DFT results

1. hydroxylated α-cristobalite SiO2(101) (single silanols, 4.9 OH/nm²), band of the Si-O stretch of O bonded to Al and Si (mixed with the bend of OH bonded to Al and Si; one mode per cell) at the reacting site after the step O-SiMe3* + AlMe2(OiPr) → O-AlMe(OiPr)* + SiMe4 (earlier: SiMe3(NMe2) binds at O-H and loses NMe2 as HNMe2), 1.6 nm² surface cell: DFT (PBEsol) (remark: such values missed their lab check in r2SCAN+rVV10; the product may have lower forms) harmonic wavenumber 1086 cm-1
2. amorphous InGaZnO4 surface model (OH coverage = 6.9 nm⁻²), band of the O-H stretch of weakly hydrogen-bonded OH bonded to Ga (one mode per cell) at the reacting site before the step O-GaMe2* + H2O → O-GaMe(OH)* + CH4 (earlier: GaMe3 binds at O-H and loses Me as CH4), 1.2 nm² surface cell: r2SCAN+rVV10 (remark: such values missed their lab check in r2SCAN+rVV10; one small patch, and a learned potential made the glass) harmonic wavenumber 3696 cm-1, harmonic wavenumber with D in place of H 2691 cm-1
3. β-Si3N4(0001) with 6.0 NH2 and 6.0 NH per nm², band of the rock of NH2 bonded to Si (one mode per cell) at the reacting site after the step N-H* + SiMe3Cl → N-SiMe3* + HCl, 1.5 nm² cell: r2SCAN+rVV10 (remark: such values missed their lab check in r2SCAN+rVV10; the product may have lower forms) harmonic wavenumber 878 cm-1
4. hydroxylated (-111) surface of monoclinic HfO2 with 2.3 terminal OH/nm² and 2.3 bridging OH/nm², band of the antisymmetric Hf-O stretch of O bonded to four Hf (one mode per cell) at the reacting site before the step (O)2HfCl2* + H2O → (O)2HfCl(OH)* + HCl (earlier: HfCl4 binds at O-H and loses Cl as HCl, then the grafted group loses Cl as HCl to another O-H), 1.3 nm² surface cell: rev-vdW-DF2 (remark: such values missed their lab check in r2SCAN+rVV10; less sure, as it couples to atoms that were held) harmonic wavenumber 544 cm-1
5. bare Ir(111), band of the antisymmetric deformation of CH3 bonded to C (4 modes per cell) at the reacting site after the step ZnEt* → Zn* + Et* (earlier: ZnEt2 dissociates at its bond to Et), 1.0 nm² cell: DFT (PBEsol) (remark: such values missed their lab check in r2SCAN+rVV10; the product may have lower forms) harmonic wavenumber (intensity-weighted mean) 1360 cm-1
6. cubic Y2O3 (space group Ia-3), Hf on Y's site next to interstitial H, charge -1, C1 symmetry, local vibrational mode: the 2nd highest of 3: PBEsol at r2SCAN's lattice harmonic wavenumber 1063 cm-1
7. Si(110) surface with all other sites capped by H, band of the Si-Cl stretch of Cl bonded to Si (one mode per cell) at the reacting site before the step Cl* + H* → HCl(g) (at two bonded surface atoms (Si-Cl and Ge-H)), 1.3 nm² surface cell: r2SCAN+rVV10 harmonic wavenumber 509 cm-1, harmonic wavenumber with D in place of H 514 cm-1
8. clean Mo(110), band of the antisymmetric Mo-N stretch of NH bonded to three Mo (the lower in wavenumber of 2 such; one mode per cell) at the reacting site after the step NH2* → NH* + H* (earlier: NH2 is adsorbed alone), 1.1 nm² surface cell: rev-vdW-DF2 (remark: such values missed their lab check in r2SCAN+rVV10; the product may have lower forms) harmonic wavenumber 326 cm-1